DFT results

formula & space group & case & functional & remark & result & lab value \\
\hline
cubic PbTiO3 & Pm-3m & - & PBE & - & frequency of the lowest Γ-point optical mode (negative values denote imaginary frequencies) -178.3 1/cm & - \\
O$_{6}$Pb$_{2}$SnTi & Pmm2 & - & PBEsol & - & frequency of the lowest Γ-point optical mode (negative values denote imaginary frequencies) -34.79 1/cm; mean high-frequency relative permittivity 6.479; zero-frequency electronic refractive index (directional average) 2.545 & - \\
C$_{2}$NbTa & P$\bar{6}$m2 & - & MACE-MPA-0 (machine-learned potential) & - & frequency of the lowest Γ-point optical mode (negative values denote imaginary frequencies) 135.6 1/cm & - \\
KLa$_{2}$RbSe$_{4}$ & C2/m & - & PET-OMat-S+D3(BJ) (machine-learned potential) & - & frequency of the lowest Γ-point optical mode (negative values denote imaginary frequencies) 65.85 1/cm & - \\
cubic perovskite potassium tin triiodide & Pm$\bar{3}$m & at 6 GPa & LDA & doubtful: the k-mesh, or the interpolation on it, may be too coarse & frequency of the lowest Γ-point optical mode (negative values denote imaginary frequencies) -44.06 1/cm & - \\
O$_{6}$PbSnSr$_{2}$ & I4/m & - & SevenNet-0 (machine-learned potential) & - & frequency of the lowest Γ-point optical mode (negative values denote imaginary frequencies) -108.7 1/cm & - \\
1T-titanium(IV) selenide & P$\bar{3}$m1 & +0.75% biaxial strain in the (0001) plane & LDA & - & frequency of the lowest Γ-point optical mode (negative values denote imaginary frequencies) 143.7 1/cm & - \\
GaAlSb2 & P3m1 & -1.5% biaxial strain in the (10-10) plane, other dimensions held & PET-OMAD-S (machine-learned potential) & - & frequency of the lowest Γ-point optical mode (negative values denote imaginary frequencies) 28.85 1/cm & - \\
MgZnSe2 & P-4m2 & - & PBEsol & - & frequency of the lowest Γ-point optical mode (negative values denote imaginary frequencies) 71.52 1/cm; mean high-frequency relative permittivity 5.935; zero-frequency electronic refractive index (directional average) 2.436 & - \\
CaC2-type barium dioxide & - & - & PBE & - & frequency of the lowest Γ-point optical mode (negative values denote imaginary frequencies) 131.6 1/cm; mean high-frequency relative permittivity 3.527; zero-frequency electronic refractive index (directional average) 1.878 & refractive index 1.85 (at 589 nm, greatest principal value) \\
Hg$_{3}$SeTe$_{2}$ & Imm2 & on the lattice of Cd3SeTe2 & PET-MAD-S 1.6 (machine-learned potential) & - & frequency of the lowest Γ-point optical mode (negative values denote imaginary frequencies) 19.26 1/cm & - \\
CdP2 & Pna21 & - & r2SCAN & - & frequency of the lowest Γ-point optical mode (negative values denote imaginary frequencies) 57.61 1/cm & - \\